First-principles data

Calculations on NiSi2(111)/Si(111) interface (type B) with Pd substituted for Ni (0.49×10¹⁴/cm²) with r2SCAN (remark: another sort of site lies lower; an idealized interface; this method failed its lab check) yield a segregation energy (from the interior of NiSi2) of -0.31 eV and a shift of the electron barrier (doped less clean) of -0.01 eV.
With r2SCAN, we obtain for As in place of N at the interface of Al0.25Ga0.75N on GaN(0001) (0.71×10¹⁴ per cm²) a segregation energy (from the interior of GaN) of -0.02 eV, a segregation energy (from the interior of Al0.25Ga0.75N) of -0.32 eV and a shift of the band offsets (Al0.25Ga0.75N less GaN) of -0.06 eV.
Calculations on As substituting for Si at the Sc3Si5(11-20)/Si(001) interface (1.12×10¹⁴/cm²) with HSE06 (remark: an idealized interface; the same calculation in r2SCAN failed its lab check) yield a segregation energy (from the interior of Si) of -1.40 eV, a segregation energy (from the interior of Sc3Si5) of -0.37 eV, a partition energy (inside Sc3Si5 less inside Si) of -1.02 eV and a shift of the electron barrier (doped less clean) of 0.07 eV.
Calculations on a substitutional Si impurity (Al or Ga site) at the Al0.25Ga0.75As/GaAs(001) interface (1.56×10¹⁴/cm²) with r2SCAN yield a segregation energy (from the interior of GaAs) of 0.00 eV, a segregation energy (from the interior of Al0.25Ga0.75As) of 0.00 eV and a partition energy (inside Al0.25Ga0.75As less inside GaAs) of 0.00 eV.